{"compound": "SrLa2Ga3", "space_group": "P4/mmm", "method": "hybrid DFT (HSE06)", "average volume per atom [Å³ per atom]": 27.8}
{"compound": "tetragonal Hf2NiAu", "space_group": "P4mm, No. 99", "method": "SevenNet-0 (machine-learned potential)", "ΔHf [eV/atom]": -0.39}
{"compound": "cubic Ir2ZnGe", "space_group": "Fm-3m, No. 225", "method": "SOGGA", "ΔHf [eV/atom]": -0.23}
{"compound": "tetragonal Pb4ZnS3Se2", "space_group": "I4mm, No. 107", "method": "DFT-PBEsol", "ΔHf [eV/atom]": -0.49}